Calculated properties

Calculations on CaPbZr2O6 [P4/mmm] with LDA (remark: doubtful) yield a hole eff. mass (directional harmonic avg.) of 1.792 m_0.
With r²SCAN+D3(BJ), we obtain for GaAlP2 [P-4m2] a hole eff. mass (directional harmonic avg.) of 0.298 m_0.
With vdW-DF, we obtain for ScAlO3 [R32] (+1% uniaxial strain along [0001]) (remark: doubtful) a hole eff. mass (directional harmonic avg.) of 1.808 m_0.
With PBEsol, we obtain for 4H-zinc monosulfide [P6₃mc, #186] (-0.8% biaxial strain in the (10-10) plane) a hole eff. mass (directional harmonic avg.) of 0.394 m_0, an E_strained − E_unstrained of 1.338 meV per atom and an average in-plane stress (σxx + σyy)/2 (tensile > 0) of -1.070 GPa. In experiments on unstrained ZnS (phase not stated), the hole mass is 0.58 m_e.